{"compound": "Ti2MoC2Si", "space_group": "P-6m2", "method": "r2SCAN", "energy of formation [eV per atom]": -0.74}